Calculated properties

With r²SCAN, we obtain for an extra Ca atom in fluorosilicate glass (SiOF) with 7% F (charge +2, mean over cells' lowest sites) (remark: the glass is a bond-switching model) an atoms-in-molecules (AIM) charge on Ca of 1.73 e and a M_tot of 0 μB.
Calculations on an In atom (neighbours O at 2.05, 2.06, 2.08 and 2.08 Å; nearest metal Zn at 3.00 Å; 2.4 Å from the defect) at an O vacancy (charge +2; the missing O was bonded to 1 In and 2 Zn; nearest metals Zn at 1.9 Å, Zn at 2.3 Å, In at 2.4 Å, Zn at 3.3 Å and In at 3.3 Å) in amorphous InGaZnO4 (cooled at 270 K/ps) with LAK on r2SCAN geometries (remark: such values missed their lab check, which had only other elements; a learned potential made the glass) yield a ¹¹⁵In NMR quadrupolar coupling parameter C_Q of 494 MHz and an electric field gradient asymmetry parameter of 0.46.
Calculations on a single tungsten vacancy in a freestanding 2H-WSe2 monolayer at a biaxial tensile strain of 2% with HSE06 (remark: a charge is only barely stable; such values missed their lab check) yield a (0/+) thermodynamic transition level above the valence band edge of 0.08 eV, a (0/+) thermodynamic transition level below the conduction band edge of 1.71 eV and a vacuum-referenced (+1/0) charge transition level of -5.48 eV.
Calculations on non-polar orthorhombic (Pbcn) HfO2 with Lu on 6.25% of the cation sites and Nb on 6.25% of the cation sites (stress-free, one quasi-random Hf28Lu2Nb2O64 cell) with PBEsol (remark: not checked against measurements) yield a ΔE relative to the polar Pca2_1 phase of 58.8 meV per formula unit.
Calculations on a Pca2_1 ZrO2 (101) slab in vacuum (8 cation layers) (polar axis c, at -1.5% biaxial strain, bare, faces named by its polarization as cut) with r2SCAN+rVV10 (remark: not checked against measurements; the film left that phase as it relaxed, and what it became depends on the search) yield an interplanar spacing of cation planes 1 and 2, indexed from the surface the polarization points toward of 1.582 Å, an interplanar spacing of cation planes 2 and 3, indexed from the surface the polarization points toward of 1.970 Å, an interplanar spacing of cation planes 3 and 4, indexed from the surface the polarization points toward of 1.848 Å, an interplanar spacing of cation planes 4 and 5, indexed from the surface the polarization points toward of 1.816 Å, an interplanar spacing of cation planes 5 and 6, indexed from the surface the polarization points toward of 1.847 Å and an interplanar spacing of cation planes 6 and 7, indexed from the surface the polarization points toward of 1.971 Å.
Calculations on an inhibitor layer of butanethiol (bound by BuSH → C4H9S* + ½ H2) on clean Ru(0001) surface (1.57 nm² cell) with optB88-vdW//r2SCAN+rVV10 (remark: r2SCAN+rVV10 missed its lab check on layers' densities and losses) yield a ΔE_rxn per added molecule, 0 → 0.6 nm⁻² of -2.60 eV, a ΔE_rxn per added molecule, 0.6 → 1.3 nm⁻² of -2.53 eV, a ΔE_rxn per added molecule, 1.3 → 1.9 nm⁻² of -2.50 eV, a ΔE_rxn per added molecule, 1.9 → 2.5 nm⁻² of -2.48 eV, a ΔE_rxn per added molecule, 2.5 → 3.8 nm⁻² of -2.21 eV and a ΔE_rxn per added molecule, 3.8 → 4.4 nm⁻² of -2.13 eV.
With PBEsol, we obtain for interstitial carbon (C_{i}) diffusion in body-centered cubic Mo (path: the lowest for long-range travel) (remark: this method missed its lab check) a ΔVm (> 0 if the migration barrier rises under compression) of 0.9 Å3, a strain derivative of the migration barrier for biaxial strain in the (110) plane (tensile positive), minimum over orientations of -62 meV/%, a maximum ∂Em/∂ε_biax over orientations, (110) plane, tensile strain positive of 72 meV/%, a min. dE_m/dε over orientations (uniaxial stress ∥ [100], tensile ε > 0) of -66 meV/% and a maximum strain derivative of the migration barrier over orientations, uniaxial stress along [100] (tensile strain positive) of 110 meV/%.
Calculations on the product complex for the gas-phase protonolysis reaction TiCl4 + N2H4 → Ti(NH2NH)Cl3 + HCl (singlet) with r2SCAN-D4//ωB97X-D3(BJ) (remark: not checked against measurements) yield a ΔH(298 K) relative to separated reactants of -14.5 kJ mol⁻¹.
Calculations on H interstitial in amorphous In-Ga-Zn-O (In:Ga:Zn = 2:1:2) with r2SCAN + transition-state theory (remark: a learned potential made the glass; the activation energy is too high, to judge by measurements) yield a standard deviation among samples of the activation energy of the defect diffusivity D, charge +1, 100 to 400 °C of 0.18 eV.
Calculations on the gas-phase dissociative ionization e⁻ + SnCl2(OtBu) → SnCl2⁺ + OtBu + 2 e⁻ with r2SCAN-D4//ωB97X-D3(BJ) (remark: not checked against measurements) yield a 0 K thermochemical limit for the reaction of 11.27 eV.
Calculations on the band of the C-H stretch of CH bonded to two C and Hf (5 modes per cell) at the reacting site before the step O-H* + O-Hf(C5H5)(NMe2)2* → (O)2Hf(C5H5)(NMe2)* + HNMe2 (earlier: HfCp(NMe2)3 binds at O-H and loses NMe2 as HNMe2) on SiO2 (amorphous, surface OH: 4.1 nm⁻²) (1.5 nm² cell) with PBEsol (remark: not checked against measurements; one small patch, and a learned potential made the glass) yield an IR intensity per cell with the field normal to the surface of 1.4 km/mol.
Calculations on the As_Si defect in the first atomic layer of Si-terminated t-WSi2(112) with r2SCAN+rVV10 on rescaled rev-vdW-DF2 geometries (remark: the same calculation in rev-vdW-DF2 missed its lab check on pure metals) yield a reaction energy of As-for-Si substitution by AsH3 gas, with 3/2 H2(g) and solid Si as by-products of -1.27 eV and an energy of the impurity at this site relative to the same kind of site 4.4 Å deep (negative means more stable here) of -1.42 eV.
With r²SCAN, we obtain for the V_{Hf}-H_{i} associate in monoclinic HfO2 (charge -3) (remark: such values missed their lab check, which had only other elements; the frozen core may make Hf's shifts 10 to 20% too large) an initial-state Hf 4f core-level binding-energy shift relative to the perfect crystal (single atom 3.0 Å from the defect center, lower value of the 2 inequivalent sites at that distance) of -0.96 eV, an initial-state Hf 4f core-level binding energy shift relative to the pristine crystal for an atom 3.0 Å from the defect center (higher value of 2 inequivalent site types at that distance) of -0.52 eV, an initial-state ΔBE(Hf 4f) vs. defect-free crystal (single atom at r = 3.3 Å from defect center) of -0.44 eV, an initial-state Hf 4f core-level binding-energy shift relative to the perfect crystal (single atom 3.5 Å from the defect center, lower value of the 2 inequivalent sites at that distance) of -0.92 eV, an initial-state Hf 4f core-level binding energy shift relative to the pristine crystal for an atom 3.5 Å from the defect center (higher value of 2 inequivalent site types at that distance) of -0.71 eV and an initial-state ΔBE(Hf 4f) vs. defect-free crystal (single atom at r = 3.9 Å from defect center) of -0.72 eV.
With r2SCAN with HSE06 band edges, we obtain for a F_{Ge} center in tetragonal GeSi3 [P-4m2, no. 115] (an ordered alloy, with the pure elements as reservoirs) (remark: not checked against measurements) a formation energy ΔEf with the Fermi level at the center of the bandgap of -0.30 eV and a defect charge state q (EF at midgap) of 0.00 e.
Calculations on the gas-phase dissociation Ru(allyl)I(CO)2⁻ → Ru(allyl)I(CO)⁻ + CO with ωB97M-V//ωB97X-D3(BJ) (remark: not checked against measurements) yield a fragmentation energy at 0 K of 1.32 eV.
With RPBE//rev-vdW-DF2, we obtain for the reaction Ir(CH2CHCHCH2)(Cp)* → Ir(CH2CHCCH2)(Cp)* + H* on Ir(111) (remark: this method puts whole depositions too far uphill) a ΔE_rxn (species adsorbed separately) of -2.21 eV.
With rev-vdW-DF2, we obtain for the reaction CCHCHCCHC* → CHCCHCHC* + C* on Rh(111) precovered with 4.0 CO per nm² (1.01 nm² cell) (remark: not checked against measurements) a ΔE_rxn (species adsorbed separately) of 0.22 eV.
Calculations on one Ne atom in low-k organosilicate glass (SiCOH) with a 1:1 CH3:Si ratio (Si22C22O33H66 supercell) (at one cell's lowest site, centred 2.54 Å from the nearest atom of the undisturbed glass, closest contact Ne to H 2.61 Å, at rest) with r2SCAN+rVV10 (remark: the glass is a bond-switching model) yield a Bader atomic charge Q(Ne) of -0.02 e, a largest atomic displacement u_max (glass atoms only) of 0.10 Å and a strain energy E_strain of the host glass of 0.00 eV.
Calculations on Li7Pb2 [P-3m1] (r2SCAN structure) with r2SCAN + spin-orbit coupling yield a (ρ₀λ)_a, constant mean free path of 23.5 ×10⁻¹⁶ Ω m², a product of bulk resistivity and electron mean free path for current along c, with constant mean free path of 54.4 ×10⁻¹⁶ Ω m² and a resistivity scaling figure of merit ρλ (constant-λ approximation, from orientation-averaged σ) of 29.0 ×10⁻¹⁶ Ω m².
With r²SCAN, we obtain for an In atom (with a share of the trapped electrons; neighbours O at 2.10, 2.13, 2.21 and 2.39 Å; nearest metal In at 2.90 Å; 1.77 Å from the defect) at an O vacancy holding one H (charge -1; as H on metal; the missing O was bonded to 2 In and 1 Ga; nearest metals In at 1.4 Å, In at 1.8 Å, Ga at 2.3 Å, Zn at 3.4 Å and Zn at 3.4 Å) in amorphous mixed oxide of indium, gallium and zinc in the atomic proportions 1:3:2 (remark: such values missed their lab check, which had only other elements; a learned potential made the glass; metals trap two of the electrons, and in HSE06 such forms are almost never as stable as charge +1) a ¹¹⁵In NMR quadrupolar coupling parameter C_Q of -226 MHz and an electric field gradient asymmetry parameter of 0.72.
Calculations on a C atom (in C13H17HfO; bonded to 3 H and C; C-C 1.49 Å) of the adsorbed product of the step O-H* + Hf(MeCp)2Me(OMe) → O-Hf(MeCp)2(OMe)* + CH4 on α-Al2O3 (0001) (hydroxylated, bridging OH: 15.3 nm⁻²) (coverage 0.73 per nm²) with HSE06 ΔSCF on r2SCAN+rVV10 geometries (remark: not checked against measurements; the product may have lower forms) yield a core-level C 1s binding-energy shift (relative to C bonded to 3 H and C in gaseous Hf(MeCp)2Me(OMe)) of -1.93 eV.
Calculations on an Al_Zr–V_O pair at the 180° domain wall lying in the (100) plane of the polar o-phase (Pca2₁) of ZrO2 (with the tetragonal pattern reversed and the polar layers in register, charge +1, defect at (0, 0, 0) and (-0.25, -0.25, 0.25) of the non-polar parent's cell, 3-fold O site, one defect per 51 Å² of wall) with LDA on r2SCAN+rVV10 geometries (remark: not checked against measurements; the wall slides freely from some places; uncorrected for its images' field, which can attract the wall) yield a defect–domain-wall binding energy (positive = attractive) of 0.668 eV.
With CCSD(T)//ωB97X-D3(BJ), we obtain for the vapor-phase oxidative addition (OA) step Ir(CH2CHCH2)(CO)2 + NH3 → IrH(CH2CHCH2)(NH2)(CO)2 (remark: the same calculation in ωB97M-V missed its lab check on activation energies; its basis overbinds saddles with such heavy atoms, so the barrier is probably too low) an activation enthalpy at 298 K relative to the separated reactants on the singlet surface of 132.2 kJ mol⁻¹.
Calculations on the band of the bend of OH bonded to Hf and In (the lower in wavenumber of 2 such; one mode per cell) at the reacting site after the step O-H* + HfCl4 → O-HfCl3* + HCl on hydroxylated bixbyite-phase In2O3(111) with 3.4 × 10¹⁴ bridging OH per cm² (1.8 nm² cell) with rev-vdW-DF2 (remark: such values missed their lab check in r2SCAN+rVV10; noisy force constants; the product may have lower forms) yield a wave number (harmonic) of 497 cm^-1.